1. Fe2CoNi (space group Cmcm), (001) surface, 6.1 Å film: PBEsol surface formation energy 2.39 J/m²
2. In4AlAs5 (space group R3m), (11-20) surface, 6.5 Å film: PBE surface formation energy 0.50 J/m²
3. stishovite (SiO2) (space group P42/mnm), (100) surface, 6.3 Å film: PBEsol surface formation energy 1.34 J/m² [measured: SiO2 (amorphous): mean surface energy 0.259 J/m² (296 K, heat of solution)]
4. IrPt$_2$(0 0 1) (space group Immm, No. 71), 12.5 Å film: PBE surface formation energy 1.88 J/m²